First-principles data

Crystal & System & Method & Distance between Zr and its nearest neighbor O in the 0 charge state [Å] & off-centre displacement of the Zr atom at charge 0 [Å] & Distance between Zr and its nearest neighbor O in the -1 charge state [Å] & off-centre displacement of the Zr atom at charge -1 [Å] \\
\hline
monoclinic hafnium(IV) oxide & Zr(Hf) & HSE06 hybrid DFT & 2.04 & 0.01 & 2.10 & 0.08 \\